Simulation summary

formula & space group & theory & wavenumber of the lowest-lying optical phonon at the Brillouin zone centre (negative if imaginary) [cm⁻¹] \\
\hline
In6P5As & C222 & PET-MAD-S 1.6 (machine-learned potential) & 60.17 \\